Calculated properties

ωB97M-V/C-PCM//B3LYP-D4 run on H2O2-mediated oxidation of the SiGe model compound Ge(SiH3)3–H at the Ge–H bond in water, microsolvated by 3 additional waters, 1 mol/L etchant, concerted oxidation (remark: this method missed its lab check; probably too high, as this functional overestimates saddles with a long O-O bond) finished: Gibbs energy of the transition state relative to the separated reactants (Ge-O forms, H-O forms, Ge-H breaks, O-O breaks and 4 H transfers, 25 °C) = 166.6 kJ/mol
PBE0-D3(BJ)/SMD//B3LYP-D4 run on OH⁻ attack on an YCl2(H2O)-OY(OH)2(H2O) cluster representing Y2O3 with Y–O bond rupture in aqueous medium, with 3 extra water molecules treated explicitly, 1 mol L⁻¹ etchant, via hydrolysis (remark: this method missed its lab check; in ωB97M-V/SMD it lies below a neighboring minimum, so is no barrier from that side; includes the metal's uptake of water; the metal may hold too few waters; forms with a further bridge, which can be much lower, were left out) finished: Gibbs energy of the transition state relative to the separated reactants (Y-O breaks, 25 °C) = -37.7 kJ/mol
r2SCAN-D4/SMD//B3LYP-D4 run on Si–Br bond-breaking reaction in water between HF and the SiH(SiH3)2–Br cluster model of halogen-etched Si, 3 extra explicit H2O, [etchant] = 1 M, direct route, no adduct (remark: this method missed its lab check; in ωB97M-V/SMD it lies below a neighboring minimum, so is no barrier from that side) finished: Gibbs energy of the transition state relative to the separated reactants (Si-F forms, Si-Br breaks and 2 H transfers, 25 °C) = 27.1 kJ/mol
ωB97M-V/C-PCM//B3LYP-D4 run on acid hydrolysis of the Nb–N bond by aqueous H3O⁺ in the NbO(OH)2-NHNbO(OH)2 cluster model of an oxidized niobium nitride surface, with 3 extra water molecules treated explicitly, 1 mol L⁻¹ etchant, via hydrolysis (remark: this method missed its lab check; no saddle was found, so a constrained structure stands in for it; includes the metal's uptake of water; the metal may hold too few waters; forms with a further bridge, which can be much lower, were left out) finished: Gibbs energy of the transition state relative to the separated reactants (Nb-N breaks, 25 °C) = -35.3 kJ/mol
ωB97M-V/C-PCM//B3LYP-D4 run on Si-Br scission by OH⁻ (aq., SiH2(SiH3)-Br cluster for post-halogen-etch Si), 3 extra explicit H2O, [etchant] = 1 M, direct route, no adduct (remark: this method missed its lab check; no saddle was found, so a constrained structure stands in for it) finished: Gibbs energy of the transition state relative to the separated reactants (Si-O forms, Si-Br breaks and H transfer, 25 °C) = 35.9 kJ/mol
ωB97M-V/SMD//B3LYP-D4 run on aqueous cleavage of the Ge-H bond of GeH(GeH3)2-H (a cluster model of germanium) by water (helped by H3PO4), 3 extra explicit H2O, [etchant] = 1 M, direct route, no adduct (remark: this method missed its lab check) finished: Gibbs energy of the transition state relative to the separated reactants (Ge-O forms, Ge-H breaks and 3 H transfers, 25 °C) = 157.6 kJ/mol, Gibbs energy of the product complex relative to the separated reactants (25 °C) = 23.5 kJ/mol
ωB97M-V/C-PCM//B3LYP-D4 run on the aqueous oxidation of the Ge-Ge bond of Ge(GeH3)(SiH3)(OH)-GeH3 (a cluster model of SiGe) by peracetic acid, 3 further explicit waters, etchant at 1 mol/L, one-step oxidation (remark: this method missed its lab check; probably too high, as this functional overestimates saddles with a long O-O bond) finished: Gibbs energy of the transition state relative to the separated reactants (3 Ge-O bonds form, Ge-Ge breaks and O-O breaks, 25 °C) = 134.4 kJ/mol
ωB97M-V/C-PCM//B3LYP-D4 run on aqueous oxidation of the Si-H bond of SiH(SiH3)2-H (a cluster model of silicon) by H2O2 with HF, microsolvated by 3 additional waters, 1 M etchant with its components preassociated, oxidation in a single step (remark: this method missed its lab check; probably too high, as this functional overestimates saddles with a long O-O bond) finished: Gibbs energy of the transition state relative to the separated reactants (Si-O forms, H-O forms, Si-H breaks, O-O breaks and 2 H transfers, 25 °C) = 166.5 kJ/mol
PBE0-D3(BJ)/SMD//B3LYP-D4 run on the aqueous cleavage of the Ta-O bond of TaO(OH)2-OTaO(OH)2 (a cluster model of Ta2O5) by water (helped by NH3), 3 further explicit waters, etchant at 1 mol/L, hydrolysis (remark: this method missed its lab check; in ωB97M-V/SMD it lies below a neighboring minimum, so is no barrier from that side; includes the metal's uptake of water; the metal may hold too few waters; forms with a further bridge, which can be much lower, were left out) finished: Gibbs energy of the transition state relative to the separated reactants (Ta-O breaks, 25 °C) = -21.4 kJ/mol
ωB97M-V/SMD//B3LYP-D4 run on aqueous oxidation of the Ge-Ge bond of GeH3-GeH3 (a cluster model of germanium) by HO2⁻, microsolvated by 3 additional waters, 1 mol/L etchant, concerted oxidation (remark: this method missed its lab check; probably too high, as this functional overestimates saddles with a long O-O bond) finished: Gibbs energy of the transition state relative to the separated reactants (2 Ge-O bonds form, Ge-Ge breaks, O-O breaks and H transfer, 25 °C) = 122.6 kJ/mol
PBE0-D3(BJ)/SMD//B3LYP-D4 run on the aqueous cleavage of the Si-Cl bond of SiH(SiH3)2-Cl (a cluster model of silicon after a halogen's etch) by OH⁻, 3 further explicit waters, etchant at 1 mol/L, direct path with no adduct (remark: this method missed its lab check; no saddle was found, so a constrained structure stands in for it; in ωB97M-V/SMD it lies below a neighboring minimum, so is no barrier from that side) finished: Gibbs energy of the transition state relative to the separated reactants (Si-O forms, Si-Cl breaks and H transfer, 25 °C) = 38.5 kJ/mol
ωB97M-V/SMD//B3LYP-D4 run on hydrolysis of the Mo–O bond in the MoO3 cluster model MoO2(OH)-OMoO2OH by H2O in aqueous solution, microsolvated by 3 additional waters, hydrolysis in pure water (remark: this method missed its lab check; in ωB97M-V/SMD it lies below a neighboring minimum, so is no barrier from that side; includes the metal's uptake of water; the metal may hold too few waters; forms with a further bridge, which can be much lower, were left out) finished: Gibbs energy of the transition state relative to the separated reactants (Mo-O breaks, 25 °C) = 24.6 kJ/mol
r2SCAN-D4/SMD//B3LYP-D4 run on oxidative attack of Br2 on the In–As bond of the InCl2(H2O)–AsH2 cluster model of InAs in water, microsolvated by 3 additional waters, 1 mol/L etchant, concerted oxidation (remark: this method missed its lab check; no saddle was found, so a constrained structure stands in for it; in ωB97M-V/SMD it lies below a neighboring minimum, so is no barrier from that side; includes the metal's uptake of water; the metal may hold too few waters) finished: Gibbs energy of the transition state relative to the separated reactants (In-Br forms, As-Br forms, In-As breaks and Br-Br breaks, 25 °C) = 13.0 kJ/mol
ωB97M-V/SMD//B3LYP-D4 run on the aqueous cleavage of the Zn-O bond of Zn(OH)(H2O)2-OSn(OH)3 (a cluster model of an oxide of In, Ga, Zn or Sn, such as IGZO or ITO) by acid hydrolysis with H3O⁺, 3 further explicit waters, etchant at 1 mol/L, hydrolysis (remark: this method missed its lab check; includes the metal's uptake of water; the metal may hold too few waters; forms with a further bridge, which can be much lower, were left out) finished: Gibbs energy of the transition state relative to the separated reactants (Zn-O breaks, 25 °C) = -94.7 kJ/mol, Gibbs energy of the product complex relative to the separated reactants (25 °C) = -101.6 kJ/mol
ωB97M-V/C-PCM//B3LYP-D4 run on Ge–H bond oxidation in GeH(GeH3)(OH)-H (germanium cluster model) by aqueous H2O2, microsolvated by 3 additional waters, 1 mol/L etchant, concerted oxidation (remark: this method missed its lab check; probably too high, as this functional overestimates saddles with a long O-O bond) finished: Gibbs energy of the transition state relative to the separated reactants (Ge-O forms, H-O forms, Ge-H breaks, O-O breaks and 4 H transfers, 25 °C) = 164.4 kJ/mol
LC-ωPBE-D3(BJ)/SMD//B3LYP-D4 run on Si-Cl scission by OH⁻ (aq., Si(SiH3)3-Cl cluster for post-halogen-etch Si), 3 extra explicit H2O, [etchant] = 1 M, direct route, no adduct (remark: this method missed its lab check; in ωB97M-V/SMD it lies below a neighboring minimum, so is no barrier from that side) finished: Gibbs energy of the transition state relative to the separated reactants (Si-O forms, Si-Cl breaks and 2 H transfers, 25 °C) = 39.1 kJ/mol
ωB97M-V/C-PCM//B3LYP-D4 run on Ge-H oxidation in Ge(SiH3)3-H (SiGe model cluster) by CH3COOOH(aq), microsolvated by 3 additional waters, 1 mol/L etchant, concerted oxidation (remark: this method missed its lab check; probably too high, as this functional overestimates saddles with a long O-O bond) finished: Gibbs energy of the transition state relative to the separated reactants (Ge-O forms, H-O forms, Ge-H breaks and O-O breaks, 25 °C) = 138.6 kJ/mol
r2SCAN-D4/SMD//B3LYP-D4 run on Si-Cl scission by OH⁻ (aq., SiH2(SiH3)-Cl cluster for post-halogen-etch Si), 3 extra explicit H2O, [etchant] = 1 M, direct route, no adduct (remark: this method missed its lab check; no saddle was found, so a constrained structure stands in for it; in ωB97M-V/SMD it lies below a neighboring minimum, so is no barrier from that side) finished: Gibbs energy of the transition state relative to the separated reactants (Si-O forms, Si-Cl breaks and H transfer, 25 °C) = 27.9 kJ/mol
PBE0-D3(BJ)/SMD//B3LYP-D4 run on HBr-mediated Ge–Te bond scission in the GeTe model cluster GeH2(OH)-TeGeH3 in water, 3 additional explicit water molecules, 1 M preassociated etchant, direct pathway without adduct formation (remark: this method missed its lab check; the vibrations don't confirm a saddle) finished: Gibbs energy of the transition state relative to the separated reactants (Ge-Br forms and Ge-Te breaks, 25 °C) = 58.2 kJ/mol
ωB97M-V/C-PCM//B3LYP-D4 run on aqueous oxidation of the Ge-Ge bond of GeH2(GeH3)-GeH3 (a cluster model of germanium) by peracetic acid with HF, microsolvated by 3 additional waters, 1 M etchant with its components preassociated, oxidation in a single step (remark: this method missed its lab check; probably too high, as this functional overestimates saddles with a long O-O bond) finished: Gibbs energy of the transition state relative to the separated reactants (2 Ge-O bonds form, Ge-Ge breaks, O-O breaks and H transfer, 25 °C) = 164.7 kJ/mol